r2SCAN shifted to the HSE06 gap run on K₂Li₂P₂O₇ (C2/c, no. 15) finished: refractive index at 589 nm (at 34° from c) = 1.54, refractive index at 589 nm (at 13° from a) = 1.56, refractive index at 589 nm (along b) = 1.56
r2SCAN+U+rVV10 shifted to the HSE06 gap run on CoMn₂O₆ (C2/m, no. 12) finished: refractive index at 589 nm (at 37° from c) = 2.34, refractive index at 589 nm (at 47° from a) = 2.99, refractive index at 589 nm (along b) = 3.00
HSE06 run on Na₅SbO₅ (C2/c, no. 15) finished: calculated least direct gap = 3.41 eV, calculated band gap with spin-orbit coupling = 3.41 eV, calculated least direct gap with spin-orbit coupling = 3.41 eV
r²SCAN run on Zn₂GeS₄ (I4̄2m, no. 121) finished: distance to the next valence band = 0.03 eV